Computed values

ordered Rb2Te0.5S0.5 [P4/mmm] by r2SCAN+rVV10 -> energy separation ΔE to the next valence band 0.00 eV
Sr4BiAsO [I4mm] by r2SCAN+rVV10 -> energy separation ΔE to the next valence band 0.00 eV
Rb3Pa3UN8 [R-3m] by r²SCAN -> energy separation ΔE to the next valence band 0.00 eV
Na2LiAcBr6 [R3] by r2SCAN+rVV10 -> energy separation ΔE to the next valence band 0.01 eV
C10H16Cl6 [C2/c] by r2SCAN+rVV10 -> energy separation ΔE to the next valence band 0.00 eV
Ba2CeAg2S5 [C2/m] by r2SCAN+rVV10 -> energy separation ΔE to the next valence band 0.19 eV
Ag3(PF6)F2 [C222] by r2SCAN+rVV10 -> energy separation ΔE to the next valence band 0.22 eV
Li4BiSc3S8 [R-3m] by r²SCAN -> energy separation ΔE to the next valence band 0.83 eV
Rb3KW2S8 [P-3m1] by r2SCAN+rVV10 -> energy separation ΔE to the next valence band 0.02 eV
Ba2BeAs2 [Ibam] by r2SCAN+rVV10 -> energy separation ΔE to the next valence band 0.03 eV
CsRb3Tl2Br6 [C2/m] by r2SCAN+rVV10 -> energy separation ΔE to the next valence band 0.00 eV
SrLuCuSe3 [Cmcm] by r²SCAN -> energy separation ΔE to the next valence band 0.00 eV
AuScO2 [P63/mmc] by r²SCAN -> energy separation ΔE to the next valence band 0.00 eV
Li2HfTiIr2Sn2 [P-4m2] by r²SCAN -> energy separation ΔE to the next valence band 0.02 eV
cubic ZnIn2S4 by r²SCAN -> energy separation ΔE to the next valence band 0.00 eV
Rb3SmBi2Te6 [C2/m] by r2SCAN+rVV10 -> energy separation ΔE to the next valence band 0.03 eV